DFT results

KBa11Ru3OsH24O3F in Pm by r2SCAN with the gap of HSE06, with independent particles => extinction coefficient κ of the film at a wavelength of 193 nm 1.20, film refractive index at 193 nm 2.20